Simulation summary

Mn2Fe7Si3 in P3m1 by r2SCAN (remark: the magnetic order is undecided) → magnetization M 1.11 μB per atom
(101) LiAl5Sb4Te2 surface in C2 by r²SCAN+rVV10 → E_vac − E_VBM 5.20 eV